## monoclinic Sb3AsTe6 [#8]
r²SCAN+D4 results
bulk modulus: 27 GPa

## monoclinic Al2Cu2TeS3 [#5]
r²SCAN+rVV10 results
bulk modulus: 80 GPa